Calculated properties

Y6BiSe5 (C2/m), (010) surface, 18.4 Å film by DFT (r2SCAN) → specific surface energy 0.91 J/m2
CsUAuSe3 (Cmcm), (110) surface, 4.0 Å film by DFT (r2SCAN) (remark: doubtful: it includes the strain energy of another functional's geometry) → specific surface energy 0.51 J/m2
Fe4Ge2Hf(100) surface (P42/mnm, tetragonal), 10.4 Å film by hybrid DFT (HSE06) (remark: doubtful: it includes the strain energy of another functional's geometry) → specific surface energy 1.52 J/m2
CrIr(11-20) surface (P-6m2, hexagonal), 12.0 Å film by hybrid DFT (HSE06) (remark: doubtful: it includes the strain energy of another functional's geometry) → specific surface energy 3.06 J/m2
GaNi2SbZr2(110) surface (I-42d, tetragonal), 4.2 Å film by hybrid DFT (HSE06) (remark: doubtful: it includes the strain energy of another functional's geometry) → specific surface energy 1.88 J/m2
Ga4Sr3(100) surface (Immm, orthorhombic), 6.4 Å film by DFT (PBEsol) → specific surface energy 0.82 J/m2
Zr4RhGa (I422), (100) surface, 6.6 Å film by HSE12 (remark: doubtful: it includes the strain energy of another functional's geometry) → specific surface energy 1.86 J/m2
L12 Sn3U(111) surface, 5.2 Å film by hybrid DFT (HSE06) (remark: not the ground state; doubtful: it includes the strain energy of another functional's geometry) → specific surface energy 0.52 J/m2
ordered Zr0.5Ti0.5O2(100) surface (P-421m, tetragonal), 4.7 Å film by hybrid DFT (HSE06) (remark: doubtful: it includes the strain energy of another functional's geometry) → specific surface energy 0.89 J/m2
YNiCuSi2 (I-4m2), (100) surface, 7.9 Å film by r²SCAN+rVV10 → specific surface energy 2.08 J/m2
C3HfZr2(10-10) surface (P-3m1, trigonal), 11.4 Å film by r²SCAN+rVV10+SOC → specific surface energy 4.23 J/m2
AgCl6CuTl2(100) surface (I4/mmm, tetragonal), 13.7 Å film by r²SCAN+SOC (remark: doubtful: it includes the strain energy of another functional's geometry) → specific surface energy 0.24 J/m2
lutetium(III) oxide(0001) surface (R-3c, rhombohedral), 9.8 Å film by DFT (r2SCAN) → specific surface energy 1.77 J/m2
CuNiP2Sr2(11-20) surface (P-6m2, hexagonal), 4.0 Å film by DFT (PBEsol) → specific surface energy 1.08 J/m2
Al5Ni4Ta(110) surface (P4/mmm, tetragonal), 8.0 Å film by SCAN+rVV10 (remark: doubtful: it includes the strain energy of another functional's geometry) → specific surface energy 2.21 J/m2
Ba3Au4Cu2 (C2/m), (010) surface, 9.2 Å film by DFT (PBEsol) → specific surface energy 0.76 J/m2